## CsMn₂(PO₄)₂ (space group I4̄)
DFT-r2SCAN results
remark: the magnetic order is undecided
net magnetic moment μ: 0.7 μ_B/atom